r2SCAN+rVV10 predicts that In(O2)F4 (C2/m) has an average QTAIM atomic volume of In of 10.9 Å^3, an average QTAIM atomic volume of O of 10.6 Å^3 and an average QTAIM atomic volume of F of 12.6 Å^3. r2SCAN meta-GGA gives LaYMg (Cmcm) an average QTAIM atomic volume of La of 35.8 Å^3, an average QTAIM atomic volume of Y of 28.3 Å^3 and an average QTAIM atomic volume of Mg of 30.4 Å^3. r2SCAN+U gives Cu3Mo2O9 (Pnma) an average QTAIM atomic volume of Cu of 9.9 Å^3, an average QTAIM atomic volume of Mo of 11.2 Å^3 and an average QTAIM atomic volume of O of 15.7 Å^3. r2SCAN+rVV10 gives PbSbF7 (P-1) an average QTAIM atomic volume of Pb of 21.0 Å^3, an average QTAIM atomic volume of Sb of 8.1 Å^3 and an average QTAIM atomic volume of F of 13.2 Å^3. r2SCAN meta-GGA gives Ba6Pt2AuN (R3) an average QTAIM atomic volume of Ba of 35.0 Å^3, an average QTAIM atomic volume of Pt of 44.6 Å^3, an average QTAIM atomic volume of Au of 46.2 Å^3 and an average QTAIM atomic volume of N of 21.7 Å^3. r2SCAN+rVV10 gives MgSnSb (P21/m) an average QTAIM atomic volume of Mg of 7.9 Å^3, an average QTAIM atomic volume of Sn of 28.9 Å^3 and an average QTAIM atomic volume of Sb of 44.7 Å^3. r2SCAN meta-GGA predicts that Ni15CuSb4 (P4/mmm) has an average QTAIM atomic volume of Ni of 11.3 Å^3, an average QTAIM atomic volume of Cu of 10.7 Å^3 and an average QTAIM atomic volume of Sb of 16.1 Å^3. r2SCAN meta-GGA gives Sr3Mg6In5 (Immm) an average QTAIM atomic volume of Sr of 21.8 Å^3, an average QTAIM atomic volume of Mg of 10.8 Å^3 and an average QTAIM atomic volume of In of 50.5 Å^3. r2SCAN meta-GGA gives Sc2Pd (P-62m) an average QTAIM atomic volume of Sc of 13.0 Å^3 and an average QTAIM atomic volume of Pd of 36.1 Å^3. r2SCAN meta-GGA predicts that Na4PaNp3N8 (R-3m) has an average QTAIM atomic volume of Na of 9.1 Å^3, an average QTAIM atomic volume of Pa of 17.3 Å^3, an average QTAIM atomic volume of Np of 16.8 Å^3 and an average QTAIM atomic volume of N of 17.0 Å^3. r2SCAN meta-GGA gives LaMg3Ag2 (C2/m) an average QTAIM atomic volume of La of 26.6 Å^3, an average QTAIM atomic volume of Mg of 10.4 Å^3 and an average QTAIM atomic volume of Ag of 42.5 Å^3. r2SCAN meta-GGA predicts that Mg2Pt2Sn (Immm) has an average QTAIM atomic volume of Mg of 6.1 Å^3, an average QTAIM atomic volume of Pt of 29.4 Å^3 and an average QTAIM atomic volume of Sn of 22.5 Å^3. r2SCAN meta-GGA gives HoAl3(BO3)4 (holmium aluminum borate) (R32) an average QTAIM atomic volume of Ho of 13.0 Å^3, an average QTAIM atomic volume of Al of 3.2 Å^3, an average QTAIM atomic volume of B of 1.4 Å^3 and an average QTAIM atomic volume of O of 12.6 Å^3. r2SCAN meta-GGA predicts that Fe3Co (P-1) has an average QTAIM atomic volume of Fe of 11.3 Å^3 and an average QTAIM atomic volume of Co of 11.9 Å^3. r2SCAN meta-GGA predicts that La6YMg5 (Cmmm) has an average QTAIM atomic volume of La of 33.5 Å^3, an average QTAIM atomic volume of Y of 37.6 Å^3 and an average QTAIM atomic volume of Mg of 29.6 Å^3. r2SCAN+U predicts that Ca2CrNb2O8 (P-1) has an average QTAIM atomic volume of Ca of 11.6 Å^3, an average QTAIM atomic volume of Cr of 11.6 Å^3, an average QTAIM atomic volume of Nb of 9.5 Å^3 and an average QTAIM atomic volume of O of 13.8 Å^3. r2SCAN meta-GGA gives Ba3AlSn2O9 (P-3m1) an average QTAIM atomic volume of Ba of 20.9 Å^3, an average QTAIM atomic volume of Al of 3.4 Å^3, an average QTAIM atomic volume of Sn of 9.5 Å^3 and an average QTAIM atomic volume of O of 12.9 Å^3. r2SCAN meta-GGA predicts that HfZr2Co2 (P4/mbm) has an average QTAIM atomic volume of Hf of 19.0 Å^3, an average QTAIM atomic volume of Zr of 14.9 Å^3 and an average QTAIM atomic volume of Co of 19.3 Å^3. r2SCAN meta-GGA predicts that Ta3Ir4Ga (Pmmm) has an average QTAIM atomic volume of Ta of 12.5 Å^3, an average QTAIM atomic volume of Ir of 18.7 Å^3 and an average QTAIM atomic volume of Ga of 11.4 Å^3. r2SCAN meta-GGA predicts that Ni5Si2P3 (Pbca) has an average QTAIM atomic volume of Ni of 10.9 Å^3, an average QTAIM atomic volume of Si of 12.0 Å^3 and an average QTAIM atomic volume of P of 14.8 Å^3. r2SCAN meta-GGA gives VNi12Zn3 (P4/mmm) an average QTAIM atomic volume of V of 8.9 Å^3, an average QTAIM atomic volume of Ni of 11.3 Å^3 and an average QTAIM atomic volume of Zn of 10.5 Å^3. r2SCAN meta-GGA gives Sc4GeSiN2 (P-6m2) an average QTAIM atomic volume of Sc of 10.2 Å^3, an average QTAIM atomic volume of Ge of 26.0 Å^3, an average QTAIM atomic volume of Si of 25.7 Å^3 and an average QTAIM atomic volume of N of 14.5 Å^3. r2SCAN+U gives MgInNpCl6 (P-31c) an average QTAIM atomic volume of Mg of 5.6 Å^3, an average QTAIM atomic volume of In of 33.2 Å^3, an average QTAIM atomic volume of Np of 21.7 Å^3 and an average QTAIM atomic volume of Cl of 35.0 Å^3. r2SCAN+rVV10 predicts that K2SnSb2Se6 (P-3) has an average QTAIM atomic volume of K of 22.1 Å^3, an average QTAIM atomic volume of Sn of 16.9 Å^3, an average QTAIM atomic volume of Sb of 25.6 Å^3 and an average QTAIM atomic volume of Se of 36.6 Å^3.